First-principles data

[r²SCAN] the (10-14)[1-210] symmetric tilt grain boundary in hcp Os: shortest Os-Os distance = 2.52 Å